Calculations on (cyclopentadienyl)tris(dimethylamido)hafnium adsorbed on a full inhibitor layer of butanoic acid (bound by nPrCOOH + OH* → C4H7O2* + H2O; 3.4 per nm²) on amorphous SiO2 with 4.1 OH per nm² (1.45 nm² cell, gas at 10 Pa) with transition-state theory on optB88-vdW//r²SCAN+rVV10 (remark: not checked against measurements; one patch of a glass that a learned potential made; the slab has a lower form; with estimated vibrations) yield a log10 of the equilibrium fractional coverage by the intact molecule, ignoring reactions (250 °C) of -4.6.